Calculated properties

monoclinic HfO2 [P2_1/c], P replacing O (P_O), O sublattice position coordinated by 3 Hf atoms, mean separation 2.08 Å, total spin magnetization 0 μB (charge state +5), 1 μB (charge state +4), metastable state of the +4 defect by DFT-r2SCAN (remark: it has rearranged away from the named sites; one charge is never the lowest (negative U); such barriers missed their lab check, and real ones can be far lower) → classical capture barrier from the configuration-coordinate curves (electron capture at charge +5) 0.71 eV, Marcus capture barrier (electron capture at charge +5) 0.06 eV
GaN, vacancy–Sc complex (v_Ga–Sc_Ga), total spin moment of 3 μB in the 0 charge state and 2 μB in the -1 charge state by DD-r2SCAN (remark: the spin is unsure; from an extrapolated curve; such barriers missed their lab check, and real ones can be far lower) → classical capture barrier from the configuration-coordinate curves (electron capture at charge 0) 1.11 eV
beta-Si3N4, antisite N on the Si sublattice (N_Si), overall spin moment 1 μB when the defect charge is 0, 0 μB when it is -1, metastable arrangement when it is 0 by DFT-r2SCAN (remark: from an extrapolated curve; such barriers missed their lab check, and real ones can be far lower) → classical capture barrier from the configuration-coordinate curves (hole capture at charge -1) 0.11 eV
4H-SiC [P63mc], In on Si's site, on the hexagonal site of Si, net spin 1 μB at charge 0 and 0 μB at charge -1 by DD-r2SCAN (remark: from an extrapolated curve; such barriers missed their lab check, and real ones can be far lower) → classical capture barrier from the configuration-coordinate curves (hole capture at charge -1) 0.12 eV
Si, H at an interstitial site (H_i), overall spin moment 1 μB when the defect charge is 0, 0 μB when it is -1, metastable arrangement when it is 0 by HISS (remark: one charge is never the lowest (negative U); such barriers missed their lab check, and real ones can be far lower) → classical capture barrier from the configuration-coordinate curves (electron capture at charge 0) 0.58 eV, Marcus capture barrier (electron capture at charge 0) 0.47 eV
ZnGaInO4 [P2/m], oxygen–gallium divacancy (v_O–v_Ga), cation-ordered structure, O site coordinated by 2 Ga + 2 Zn, average distance 2.03 Å, total magnetic moment 1 μB for q = +2 and 2 μB for q = +1, metastable configuration for q = +1 by DD-r2SCAN (remark: one charge is never the lowest (negative U); from an extrapolated curve; such barriers missed their lab check, and real ones can be far lower) → classical capture barrier from the configuration-coordinate curves (electron capture at charge +2) 0.11 eV, Marcus capture barrier (electron capture at charge +2) 0.14 eV, Marcus capture barrier (hole capture at charge +1) 1.00 eV
α-quartz SiO2 [P3221], vacancy of O next to a vacancy of Si, net spin 1 μB at charge -1 and 0 μB at charge -2 by HISS (remark: it has rearranged away from the named sites; the carrier changes its orbital on the way; from an extrapolated curve; such barriers missed their lab check, and real ones can be far lower) → classical capture barrier from the configuration-coordinate curves (hole capture at charge -2) 1.93 eV